Computed values

We ran transition-state theory on optB88-vdW//r²SCAN+rVV10 (no better than guessing on published processes) on the initial uptake of dimethylbis(methylcyclopentadienyl)hafnium with no inhibitor on bare Cu(111) versus AlN(0001), with NH2 on three in four of the top Al atoms and NH3 on the rest (precursor partial pressure 10 Pa) (remark: r2SCAN+rVV10 missed its lab check on sticking probabilities; first steps on ideal surfaces, not a film's selectivity; the limits are for a further step that takes 1 s or no time; this approach missed its lab check on selectivity; uptake on AlN is rough; uptake on Cu(111) may be too high) and found that its lower limit of log10 of the uptake rate on Cu(111) over that on AlN (150 °C) is 11.5, its lower limit of log10 of the uptake rate on Cu(111) over that on AlN (250 °C) is 9.6, its lower limit of log10 of the uptake rate on Cu(111) over that on AlN (350 °C) is 8.3, its upper limit of log10 of the uptake rate on Cu(111) over that on AlN (150 °C) is 19.6, its upper limit of log10 of the uptake rate on Cu(111) over that on AlN (250 °C) is 15.8 and its upper limit of log10 of the uptake rate on Cu(111) over that on AlN (350 °C) is 13.2.